{"formula": "RuAg2", "sg": "Fm-3m", "xc": "PET-OMat-S (machine-learned potential)", "volume per atom [Å³ per atom]": 20.2}